[SCAN] zinc-blende HgSe, +1% equibiaxial strain in (110): energy relative to the unstrained cell = 1.312 meV/atom, mean in-plane stress, positive in tension = 0.758 GPa
[r²SCAN+D3(BJ)] KSnFI2 (#11), (001) in-plane biaxial strain of +3%, no out-of-plane cell relaxation: energy relative to the unstrained cell = 6.234 meV/atom, mean in-plane stress, positive in tension = 0.950 GPa
[MACE-MPA-0 (machine-learned potential)] Ba3In2O6 (#139), uniaxial strain ∥ [110]: -1%: energy relative to the unstrained cell = 0.811 meV/atom, uniaxial stress, positive in tension = -1.446 GPa
[PET-MAD-S 1.6 (machine-learned potential)] B6P2AsSb3 (#156), (10-10) in-plane biaxial strain of -2.4%, no out-of-plane cell relaxation: energy relative to the unstrained cell = 19.89 meV/atom, mean in-plane stress, positive in tension = -9.312 GPa